cubic PdAu intermetallic (Pm-3m, #221); DFT-PBE; volume 16.7 Å³ per atom
rhombohedral PdZnAl4 intermetallic (R-3m, #166), Ga on the Zn site (Ga_Zn), 1/4 substitution; DFT-PBEsol; density of states within about 0.4 eV of the Fermi level 0.307 states/eV per atom
orthorhombic MnP (Pnma), (001) surface, 5.8 Å film; DFT-r2SCAN; density of states within about 0.2 eV of the Fermi level 0.553 states/eV per atom; spin polarisation near the Fermi level 23.14 %; largest spin moment on one atom 3.224 μB
monoclinic Ge3Si (C2/m, #12), Sn on the Si site (Sn_Si), 1/12 substitution; PBE0@PBE; computed widest gap near the Fermi level 1.603 eV; computed gap between filled and empty levels 1.603 eV
orthorhombic As2S3 (Pnma, #62); GLLB-SC (remark: doubtful); hole mass (harmonic mean over directions) 0.917 m_e
gallium selenide (GaSe), neutral Se-site vacancy (V_Se) in a sheet, supercell of 36 atoms; DFT-PBE; electron affinity 4.65 eV
orthorhombic TiMo2 intermetallic (Fmmm, #69), (0 0 1) surface, 19.7 Å thick film; DFT-PBE; density of states within about 0.2 eV of the Fermi level 1.033 states/eV per atom
rhombohedral InBP2 (R3m, #160), neutral B-site vacancy (V_B), pure-element reservoirs, 28-atom supercell; DFT-r2SCAN; formation energy -0.79 eV
1T-HfSe2 (P-3m1); DFT-PBE (remark: doubtful: it includes the strain energy of another functional's geometry); formation energy -1.35 eV per atom
monoclinic Ga5P2As2Sb (Cm, #8), Fe on the Ga site (Fe_Ga) (next to 3 P and 1 Sb), 1/15 substitution; DFT-PBE; lattice constant a 6.982 Å; lattice constant b 4.032 Å; lattice constant c 16.81 Å; mean distance from the doped site to its 4 nearest neighbours 2.410 Å; change in volume per atom -1.334 %
C15 ScAl2 (Fd-3m, #227); DFT-PBEsol; density of states within about 0.4 eV of the Fermi level 0.545 states/eV per atom
tetragonal Pb4C3Ge (P-4m2, #115), B on the C site (B_C) (site 1 of 2), 8.33% B substitution; DFT-r2SCAN; lattice constant a 3.871 Å; lattice constant c 11.64 Å; mean distance from the doped site to its 4 nearest neighbours 2.340 Å; change in volume per atom -0.098 %
monoclinic GeCSi6 (Pm, #6); optB88-vdW; volume 18.0 Å³ per atom
ScSbSeTe2 (R3m), sheet, 3 layers; PET-OMAD-S+D3(BJ) (machine-learned potential); cleavage energy 0.78 J/m²
low quartz (SiO2), (0001) surface, 10.9 Å thick film; DFT-r2SCAN (remark: doubtful: it includes the strain energy of another functional's geometry); surface energy 2.50 J/m²; vs experiment: SiO2 (quartz, P3121): mean surface energy = 0.78 J/m² (powder)
orthorhombic MnPBr (Pca21, #29), (1 0 0) surface, 5.8 Å thick film; DFT (LDA) (remark: not the ground state); magnetic moment 0.90 μB per atom